Computed values

Q: What does r2SCAN+rVV10 give for RbTl2LaI6 (space group R3)?
A: The La–I nearest-neighbor distance is 3.16 angstrom, the Tl–I nearest-neighbor distance is 3.42 angstrom and the Rb–I nearest-neighbor distance is 3.55 angstrom.

Task: estimate the DFT (r2SCAN) result for MoNb3Ta4 (space group P4/mmm, no. 123).
Answer: imaginary part of the interband dielectric function at 0.5 eV 49, imaginary part of the interband dielectric function at 0.75 eV 16, imaginary part of the interband dielectric function at 1 eV 11, imaginary part of the interband dielectric function at 1.25 eV 11, imaginary part of the interband dielectric function at 1.5 eV 12 and imaginary part of the interband dielectric function at 2 eV 14

Task: estimate the DFT (r2SCAN) result for Zn2Ir3Sr (space group P6/mmm, no. 191).
Answer: Vzz(Sr) -0.78 ×10²¹ V/m², Sr quadrupolar asymmetry parameter ηQ 0.00, magnitude of the Sr quadrupole coupling constant 5.72 MHz, max. NQR freq. (Sr) 0.953 MHz, Vzz(Zn) -9.61 ×10²¹ V/m² and Zn quadrupolar asymmetry parameter ηQ 0.00

Task: estimate the r2SCAN+rVV10 result for CaTl4Br6 (space group R-3c, no. 167).
Answer: E_form -1.31 eV/atom

Task: estimate the DFT (r2SCAN) result for BaAgAu2Ga2 (space group P-3m1).
Answer: imaginary part of the interband dielectric function at 0.5 eV 31, imaginary part of the interband dielectric function at 0.75 eV 16, imaginary part of the interband dielectric function at 1 eV 11, imaginary part of the interband dielectric function at 1.25 eV 19, imaginary part of the interband dielectric function at 1.5 eV 19 and imaginary part of the interband dielectric function at 2 eV 15

Task: estimate the r2SCAN+rVV10 result for LaNpO2I2 (space group P4mm).
Answer: Np–O nearest-neighbor distance 2.37 angstrom, La–O nearest-neighbor distance 2.38 angstrom, Np–I nearest-neighbor distance 3.40 angstrom and La–I nearest-neighbor distance 3.45 angstrom

Q: What does r2SCAN+rVV10 give for Bi3Pd2Ba3 (space group Cmcm, no. 63)?
A: The ρλ along the worst axis is 53.4 ×10⁻¹⁶ Ω m².

Task: estimate the DFT (r2SCAN) result for In2SrN2 (space group P6_3/mmc, no. 194).
Answer: stiffness matrix element C11 192 GPa, stiffness matrix element C12 52.0 GPa, stiffness matrix element C13 43.4 GPa, stiffness matrix element C33 229 GPa and stiffness matrix element C44 48.1 GPa

Task: estimate the r2SCAN+U result for quadruple perovskite Mn4Cu3TmO12 (remark: 4f levels left out).
Answer: net magnetic moment excluding 4f moments 10.00 μB per formula unit, magnetisation excluding the 4f contribution 0.61 T and percent spin polarization at the Fermi level excluding 4f moments 100

Task: estimate the DFT (r2SCAN) result for InRhAu2 (space group I-4m2, no. 119).
Answer: minimum Au–Au interatomic distance 2.86 angstrom, Au–In nearest-neighbor distance 2.86 angstrom and Au–Rh nearest-neighbor distance 2.86 angstrom

Task: estimate the DFT (r2SCAN) result for La4MgZn5 (space group P4/mmm).
Answer: imaginary part of the interband dielectric function at 3 eV 7.3 and imaginary part of the interband dielectric function at 5 eV 6.0

Q: What does DFT (r2SCAN) give for Ir2SrBa (space group Amm2, no. 38)?
A: The K0 is 57 GPa.

Task: estimate the DFT (r2SCAN) result for Zr6C5 (space group C2/m).
Answer: imaginary part of the interband dielectric function at 0.5 eV 21, imaginary part of the interband dielectric function at 0.75 eV 22, imaginary part of the interband dielectric function at 1 eV 20, imaginary part of the interband dielectric function at 1.25 eV 14, imaginary part of the interband dielectric function at 1.5 eV 12 and imaginary part of the interband dielectric function at 2 eV 15

Task: estimate the r2SCAN+rVV10 result for RbBS2 (space group R-3c, no. 167).
Answer: Rb 4p electron count per atom (filled states) 6.0, centroid of the occupied Rb 4p PDOS (E_VBM = 0) -10.04 eV, B 2p electron count per atom (filled states) 2.3, S 3p electron count per atom (filled states) 4.6 and centroid of the occupied S 3p PDOS (E_VBM = 0) -2.27 eV

Q: What does DFT (r2SCAN) give for Cu3PtSr2 (space group Pmm2, no. 25)?
A: The optical reflectivity R at 450 nm is 47 %, the optical reflectivity R at 550 nm is 45 %, the optical reflectivity R at 633 nm is 46 % and the optical reflectivity R at 650 nm is 46 %.

Task: estimate the r2SCAN+rVV10 shifted to the HSE06 gap result for TiRa3S5 (space group I4/mcm, no. 140).
Answer: theoretical optical absorption onset relative to Eg 0.34 eV, direct absorption edge (α = 10 μm⁻¹) 2.98 eV, direct-transition absorption coefficient α(589 nm) 0.00 per μm and ideal solar conversion efficiency of a 0.5 micron thick PV cell without phonon-assisted absorption 8.2 %

Task: estimate the DFT (r2SCAN) result for Rh5PdGa6 (space group Immm).
Answer: mean atomic volume 13.7 Å³ per atom

Q: What does DFT (r2SCAN) give for Sr2BeGe2O7 (space group P-421m)?
A: The distance to the convex hull is 0.0 meV per atom, the E_coh is 5.53 eV/atom and the density ρ is 4.56 g/cm3.

Q: What does r2SCAN+rVV10 give for the 193Ir Mössbauer spectrum of PtIrTe4 (space group P2/m)?
A: The iridium isomer shift referenced to metallic iridium is -0.49 mm/s.

Q: What does r2SCAN+rVV10 give for C8H8Cl2CuN4O8 (space group C2/c, no. 15)?
A: The G-modulus is 14.6 GPa, the E is 37.7 GPa, the Poisson's ratio σ is 0.29, the density ρ is 2.20 g/cm3, the B is 23.5 GPa and the universal anisotropy index (5G_V/GR + KV/KR − 6) is 2.8.

Q: What does r2SCAN shifted to the HSE06 gap give for KAgHfSeS2 (space group P21/m)?
A: The refractive index n (λ → ∞) is 2.51, the ε∞ is 6.32, the n at 589 nm is 2.77, the static electronic birefringence is 0.263, the Δn at 589 nm is 0.373 and the direct absorption edge (α = 1 μm⁻¹) is 2.25 eV.

Task: estimate the r2SCAN+U result for Fe4Sm2Ba2O11 (space group Cmmm, no. 65).
Answer: Fe–O nearest-neighbor distance 1.91 angstrom, Sm–O nearest-neighbor distance 2.53 angstrom and Ba–O nearest-neighbor distance 2.78 angstrom

Q: What does DFT (r2SCAN) give for V3CrMn2 (space group P4/mmm)?
A: The V 3d electron count per atom (filled states) is 3.9, the vanadium 3d band centre (filled states only, Fermi level at zero) is -1.83 eV, the Cr 3d electron count per atom (filled states) is 5.2, the chromium 3d band centre (filled states only, Fermi level at zero) is -1.64 eV, the Mn 3d electron count per atom (filled states) is 5.9 and the manganese 3d band centre (filled states only, Fermi level at zero) is -2.32 eV.

Task: estimate the DFT (r2SCAN) result for ZnMg3Ca2 (space group P6_3/mmc, no. 194).
Answer: avg. Bader vol. (Ca) 17.5 Å3, avg. Bader vol. (Mg) 23.2 Å3 and avg. Bader vol. (Zn) 49.6 Å3